Calculated properties

Compound	Theory	d(C–C) at the saddle point for the bond being cleaved [Å]	Imaginary frequency of the transition state (magnitude, rigid slab) [cm⁻¹]	net adsorbate charge at the transition state from Bader analysis [e]	ZPE correction to E$_a$,fwd [eV]
CCC(C)CCHC(C)O* → CCC(C)CCHCO* + C* on Ru(10$\bar{1}$1)	rev-vdW-DF2	2.05	392	-2.15	-0.06